DFT results

1H-MoTe2 monolayer, free-standing, with one top-side Te point vacancy and one Zr atom, at the site where it settles coming from above, 62 atoms per repeat unit of the sheet by HSE06+rVV10 on r2SCAN+rVV10 geometries => HOMO energy relative to the vacuum level on the atom's side -5.02 eV, E_LUMO vs. vacuum level on the side with the atom -3.62 eV
wurtzite aluminum nitride (P63mc), hydrogen–titanium complex (H(i)–Ti(Al)), charge +1, spin 1/2, about Cs symmetry, nucleus: N with 1 H at 1.03 Å, 3 Al at 1.96 to 1.98 Å and 1 Ti at 2.14 Å, 2.14 Å from the atom with the most spin by DD-PBE0 on HSE06 geometries (remark: this charge is never the stable one) => ¹⁴N isotropic hyperfine coupling constant -2.81 MHz, ¹⁴N dipolar HFCC A_dip (A∥ = A_iso + 2A_dip) 1.01 MHz, ¹⁴N NQCC 2.29 MHz, spin density integrated over the atom's Voronoi cell 0.030 electrons